compound & symmetry & method & ΔH$_{f}$ [eV per atom] \\
\hline
K2LiV5O14·5H2O & P-1 & r2SCAN & -1.93 \\